Calculated properties

Formula; Symmetry; Theory; Formation energy [eV/atom]; expt.
Pb2PoSe; R-3m; r2SCAN+rVV10; -0.48; -
Th4Si3; #220; r²SCAN; -0.65; -
NaAu4Zn4; P4/mbm; r²SCAN; -0.27; -
α-LiNH2; I-4; r²SCAN; -0.56; formation enthalpy -179.5 kJ/mol, or -0.4651 eV/atom (single crystal, 298 K)
Mg2Zr; #164; r²SCAN; 0.05; -
Zn4B6O13; #217; r²SCAN; -2.31; -
beryllium titanate; #38; r²SCAN; -3.08; -
Fe3Pt2Cu; #65; r2SCAN+rVV10; -0.20; -
LiCa4B3N6; #229; r²SCAN; -1.34; -
HfWSi; #62; r²SCAN; -0.65; -
PrB2C2; #127; r2SCAN+rVV10; -0.50; -
Ra2Pt2Ag; #71; r2SCAN+rVV10; -0.55; -